When trigonal Pd₂LaBaAs₂ [P3̄m1] is calculated with PBEsol, the density of states N(E) averaged over approximately EF ± 0.4 eV is 0.370 states/eV per atom.